Computed values

r²SCAN gives scandium palladium hydride (ScPd4H2) (space group I4/m) a ΔEf of -0.43 eV atom⁻¹.
r²SCAN gives the Sc-Zr compound ScZr5 (space group P-62m) a ΔEf of -0.01 eV atom⁻¹.
r²SCAN predicts that YGaTeO6 (space group P312) has a ΔEf of -2.25 eV atom⁻¹.
r²SCAN predicts that lithium niobium rhodium telluride (Li19Nb3Rh2Te5) (space group P4mm) has a ΔEf of -0.67 eV atom⁻¹.
r²SCAN predicts that the Ba-Hg-Cd-Zn compound BaHg2CdZn (space group P4/nmm) has a ΔEf of -0.37 eV atom⁻¹.
r²SCAN+rVV10 gives indium(I) chloride (space group P4/nmm) a ΔEf of -0.98 eV atom⁻¹. Experimentally, InCl (P213) has a formation enthalpy of -0.967 eV/atom (single crystal, 298 K).
r²SCAN predicts that the Rh-Pb-Sn compound Rh3PbSn2 (space group P-62m) has a ΔEf of -0.40 eV atom⁻¹.
r²SCAN+rVV10 gives LaFeBeB (space group Pc) a ΔEf of -0.03 eV atom⁻¹.
r²SCAN predicts that bismuth scandate (space group R3c) has a ΔEf of -2.54 eV atom⁻¹.
r²SCAN+rVV10 gives Cu2WS4 (space group P-42m) a ΔEf of -0.51 eV atom⁻¹.
r²SCAN+rVV10 gives potassium thallium tungsten oxide (KTlWO4) (space group Pnma) a ΔEf of -2.08 eV atom⁻¹.
r²SCAN+rVV10 predicts that HgCrO4 (space group I41/amd) has a ΔEf of -1.31 eV atom⁻¹.
HSE06+D3 predicts that Si2H (space group R-3m) has a ΔEf of 0.05 eV atom⁻¹.
r²SCAN+rVV10 predicts that Tc3O8F5 (space group P-1) has a ΔEf of -1.70 eV atom⁻¹.
r²SCAN gives silver iridium sulfide (AgIr2S4) (space group Fd-3m) a ΔEf of -0.43 eV atom⁻¹.
r²SCAN predicts that calcium copper hydride (Ca2CuH6) (space group I4/mmm) has a ΔEf of -0.43 eV atom⁻¹.